Within r²SCAN + SOC, LuCuO3 in Pnma is found to have a r²SCAN bandgap including SOC of 0.41 eV.